formula & space group & case & functional & remark & result \\
\hline
Ag4Cd2Si2Se7S & Pm & - & MS-PBEl & doubtful: it includes the strain energy of another functional's geometry & energy of mixing ΔE$_{mix}$ (reference states: Ag$_2$CdSiS$_4$ and Ag$_2$CdSiSe$_4$, both in space group Pmn21) -0.600 meV atom⁻¹ \\
monoclinic AgCu$_2$Ni & P2/m & - & r²SCAN & doubtful & formation energy 0.17 eV atom⁻¹ \\
tetragonal CuPtHf$_4$ & P4/mmm & - & LAK & - & volume per atom 19.7 Å³/atom \\
orthorhombic LiYSrSe$_3$ & Cmcm & - & HSE06 & - & ρ$_{calc}$ 4.644 g/cm^3; average nearest-neighbor distance ⟨d$_{NN}$⟩ 2.657 Å; cell length a 4.152 Å; cell length b 13.56 Å; unit cell dimension c 10.68 Å; ⟨d$_{NN}$⟩ (Li site, 4-fold coordination) 2.494 Å \\
monoclinic ZnMgP & C2/m & - & r²SCAN & - & directionally averaged hole effective mass (harmonic mean) 0.320 m₀ \\
fluorite-type LuH$_2$ & - & - & rSCAN & - & average DOS within approximately ±0.2 eV of the Fermi level 0.181 states/eV per atom; mean carrier speed at the Fermi energy 7.700 10⁵ m/s \\
cubic AlNiCrTi & F-43m & - & WC & - & average DOS within approximately ±0.2 eV of the Fermi level 1.764 states/eV per atom; mean carrier speed at the Fermi energy 1.324 10⁵ m/s; spin polarization near the Fermi level -64.77 %; maximum site-projected spin moment 1.387 μB \\
InGaAlP3 & P3m1 & - & MS2 & doubtful & m$_e$* 0.16 m₀ \\
Ge3Si3C2 & Pmm2 & at 6 GPa & GGA-PBEsol & without LO-TO splitting & highest phonon wavenumber at q = 0 (without LO–TO splitting) 643 cm-1 \\
monoclinic Ti₄NbWAl₆ & C2/m & - & r2SCAN+D3(BJ)-ATM & - & formation energy -0.38 eV atom⁻¹ \\
monoclinic FeC$_2$N$_2$Se$_2$ & C2/m & - & PBEsol+SOC & not the ground state & net magnetic moment μ 0.57 μB per atom \\
rock-salt MgS & - & - & HSE06 & - & calculated band gap 3.82 eV \\
Co2CuAl2 & Cm & - & r²SCAN & doubtful & volume per atom 12.3 Å³/atom \\
tetragonal Ag$_2$CaBaTe$_2$F$_2$ & P4mm & - & GGA-PBEsol & - & total (electronic + ionic) dielectric constant 16.8 \\
tetragonal SnAuMg$_2$ & P4/mmm & - & PET-MAD-S 1.6 (machine-learned potential) & - & elastic constant C$_{44}$ 15.18 GPa; ν$_{VRH}$ 0.367; longitudinal wave speed c$_L$ in a polycrystal 3.294 km/s; v$_t$ (polycrystal) 1.511 km/s; elastic-constant Debye temperature T$_D$ 185.7 K \\
HfZr3Zn2 & P4mm & on the lattice of HfZr3Cu2 & r²SCAN & - & average DOS within approximately ±0.2 eV of the Fermi level 0.856 states/eV per atom \\
orthorhombic Pt$_2$Ir$_2$Sr$_4$CN$_3$ & Fmmm & - & r2SCAN+SOC & doubtful: the cell and its end members may not have kept one structure & energy of mixing ΔE$_{mix}$ (reference states: Sr$_2$IrPtN$_2$ and Sr$_2$IrPtC$_2$, both in space group Pmmm) -46.76 meV atom⁻¹ \\
Rb2SnBrI3 & Immm & on the lattice of Cs2SnBrI3 & GW (G0W0@HSE06) & - & calculated band gap 2.21 eV \\
tetragonal Pt$_4$Ru & I4/m & - & MACE-MPA-0 (machine-learned potential) & - & G$_{Hill}$ 97.48 GPa; polycrystalline Young's modulus (Hill) 261.6 GPa; elastic constant C$_{11}$ 383.1 GPa; elastic constant C$_{12}$ 206.6 GPa; elastic constant C$_{13}$ 232.2 GPa; elastic constant C$_{33}$ 375.4 GPa \\
trigonal Ti$_3$C$_2$N & P-3m1 & - & r²SCAN & - & c-axis resistivity–mean free path product 19.23 10⁻¹⁶ Ω m² \\
L10 MnPd & P4/mmm & +1% biaxial strain in the (001) plane, other dimensions held & r²SCAN & - & average nearest-neighbor distance ⟨d$_{NN}$⟩ 2.726 Å; minimum distance from Pd to its nearest neighbors 2.726 Å; longest center-to-vertex distance in the Pd coordination polyhedron 2.920 Å \\
tetragonal AlMgBa & I4/mmm & ε_[110] = +2%, uniaxial & HSE06 & - & volume per atom 32.4 Å³/atom \\
tetragonal MgK₂ZnH₂F₄ & I4/mmm & - & B3LYP & - & elastic-constant Debye temperature T$_D$ 393.8 K \\
cubic IrMoWTi & F-43m & - & LDA & - & average DOS within approximately ±0.2 eV of the Fermi level 0.744 states/eV per atom; mean carrier speed at the Fermi energy 3.703 10⁵ m/s \\
tetragonal Cs₂ZnO₂ & I4/mmm & - & LDA & - & formation energy -1.50 eV atom⁻¹ \\
hexagonal Ag$_4$NiCa & P-6m2 & - & SevenNet-0 (machine-learned potential) & - & formation energy -0.07 eV atom⁻¹ \\
rhombohedral HgMgTe$_2$ & R3m & - & r²SCAN & - & ρ$_{calc}$ 5.758 g/cm^3; average nearest-neighbor distance ⟨d$_{NN}$⟩ 2.812 Å; cell length a 4.624 Å; unit cell dimension c 22.43 Å; ⟨d$_{NN}$⟩ (Hg site, 4-fold coordination) 2.845 Å \\
tetragonal Sn$_2$CGe & P-4m2 & - & PET-OMat-S (machine-learned potential) & without LO-TO splitting & highest phonon wavenumber at q = 0 (without LO–TO splitting) 466 cm-1 \\
rhombohedral BiKSeTe & R3m & - & HSEsol & - & calculated band gap 1.72 eV \\
orthorhombic AgCu$_2$Hf$_3$ & Cmm2 & - & GGA-PBEsol & - & volume per atom 17.2 Å³/atom \\
monoclinic Tl$_2$LaAcSeS$_3$ & Pm & - & MACE-MPA-0 (machine-learned potential) & - & volume per atom 31.7 Å³/atom \\
tetragonal GaRh$_2$Zr & I4/mmm & - & r²SCAN & - & ρ$_{calc}$ 9.816 g/cm^3; average nearest-neighbor distance ⟨d$_{NN}$⟩ 2.735 Å; cell length a 4.226 Å; unit cell dimension c 6.949 Å; ⟨d$_{NN}$⟩ (Zr site, 12-fold coordination) 2.820 Å \\